First-principles data

- ordered Cs0.5Na0.5Sb (C2221): HSEsol theoretical least direct gap 0.72 eV, density 4.15 g/cm³